Formula & Symmetry & Method & Bulk modulus B [GPa] \\
\hline
Ba4Pt & Pm-3m & GGA-PBEsol & 20 \\
HSbSr$_{2}$ & P4/nmm, #129 & GGA-PBEsol & 38 \\
BrCl$_{5}$Cs$_{2}$Ge & I4mm, #107 & vdW-DF2 & 15 \\
Al$_{2}$Ni$_{3}$Sn & P-3m1, #164 & MACE-MPA-0 (machine-learned potential) & 145 \\
Al$_{6}$As$_{4}$GaSb$_{3}$ & C2/m, #12 & r²SCAN & 72 \\
Cu$_{2}$Ge$_{2}$LaMg & P-3m1, #164 & SevenNet-l3i5 (machine-learned potential) & 80 \\
Si2GeGa & Cm & GGA-PBEsol & 53 \\
Al$_{2}$As$_{2}$Ga$_{3}$P$_{3}$ & Imm2, #44 & GGA-PBEsol & 79 \\
BeLi$_{2}$Si & F-43m, #216 & PET-OMat-S (machine-learned potential) & 65 \\
Ag2CdGeSe2Te2 & C2 & PET-MAD-S 1.6 (machine-learned potential) & 44 \\
AgCu$_{5}$ & Cmmm, #65 & EAM (force field) & 109 \\
Ba2WO5 & C2/c & MACE-MPA-0 (machine-learned potential) & 77 \\